Compound, Space group, Functional, ΔEf [eV atom⁻¹]
orthorhombic Br₂F₂Mo, "Cmmm, no. 65", rev-vdW-DF2, -1.44
tetragonal stannous chlorofluoride (SnClF), "P4/nmm, no. 129", DFT (PBEsol), -1.65
YbNi2P2, I4/mmm, r2SCAN meta-GGA, -1.04
tetragonal CrF₄In, "P4/mmm, no. 123", r2SCAN meta-GGA, -2.64
CaGeP2S6, Pc, r2SCAN+rVV10, -0.76
RbVBr3, P63/mmc, r2SCAN+U+rVV10, -1.56
Ba3GeTe, Pnma, r2SCAN meta-GGA, -1.15
rhombohedral Mg₂O₆TeZn, "R3, no. 146", HSE06 hybrid DFT, -1.88
tetragonal H₂Na₆STe, "P4/mmm, no. 123", r2SCAN+rVV10, -0.81
orthorhombic CuLuPbS₃, "Cmcm, no. 63", r2SCAN meta-GGA, -1.27
orthorhombic BaSi₆, "Cmcm, no. 63", r2SCAN meta-GGA, -0.09
Zr2BCl2, P-3m1, r2SCAN+D4, -1.66